Calculated properties

formula  symmetry  case  functional  remark  result
MoSi2-type Ti2Pd  I4/mmm  Ta substituting for Ti, 1 in 18  HSE  -  density of states within about 0.4 eV of the Fermi level 0.504 states/eV per atom
Ge3Si3N8  P3  Sn substituting for Ge (site 1 of 2), 1 in 6  PBE0@PBE  -  theoretical widest gap near the Fermi level 5.336 eV; theoretical gap between filled and empty levels 5.336 eV
TaNb3S10  P1  -  GGA-PBEsol  -  volume 20.3 Å³/atom
In2Ga2STe5  Cm  -  GGA-PBEsol  -  energy of formation -0.29 eV/atom
Sc3RhCo2  P4/mmm  -  MACE-MPA-0 (machine-learned potential)  -  elastic constant C44 49.97 GPa; Poisson's ratio (Hill average) 0.297; longitudinal speed of sound in a polycrystal 5.761 km/s; transverse speed of sound in a polycrystal 3.095 km/s; elastic Debye temperature 410.0 K
(100) YbFe4Ge2 surface  P42/mnm  7.1 Å thick layer  PBEsol+SOC  -  surface energy 1.91 J/m2
(110) TiVO4 surface  Pmc21  10.4 Å thick layer  GGA-PBEsol  -  net moment 0.17 μB/atom
NbWS3Se  P3m1  point defect P_{Se} (site 1 of 2), 12.5% P doping  HSE  doubtful: the cells may differ in a second way, such as a distortion that only some of them made, so their differences needn't come from the stated change  density of states within about 0.4 eV of the Fermi level 0.341 states/eV per atom
Mo2S2SeTe  -  point defect As_{S} (site 2 of 2) in a sheet, 8.33% As doping  GGA-PBEsol  doubtful  work function 5.02 eV
Ga2ScIn3N6  P1  -  GGA-PBEsol  doubtful: it relaxed to a cell whose proportions differ from the given one's by over 8%  mean electron mass 0.14 m_e
CrSi2  Fddd  neutral Si-on-Cr antisite, 36-atom cell, Si-rich  DFT-LDA  doubtful: it includes the strain energy of another functional's geometry  defect formation energy 3.27 eV
MgCdZnSe3  P3m1  point defect I_{Se} (next to 1 Cd and 3 Mg), 1 in every 12 substituted  GGA-PBEsol  -  theoretical widest gap near the Fermi level 0.841 eV; theoretical gap between filled and empty levels 0.000 eV